DFT results

crystal  space group  case  method  remark  result
Y3Al2  P4/mbm  neutral Al-on-Y antisite (6-fold site), 30-atom cell, Y-rich  BEEF-vdW  doubtful: it includes the strain energy of another functional's geometry  defect formation energy 2.2 eV
CaPt2B2C  I4/mmm  -  SOGGA  -  near-Fermi-level density of states (DOS, window half-width ≈ 0.4 eV) 0.170 states/eV per atom
InGaAl4P6  P3m1  v_{Al}^0 center (site 2 of 4), supercell size: 36 atoms, reference: pure elements  PBEsol  doubtful: the cell isn't fully relaxed  defect formation energy 5.1 eV
Pb2CdSe3  P-3m1  (10-10) surface plane, 3.6 Å thick film  HSE12  -  electron affinity χ 3.6 eV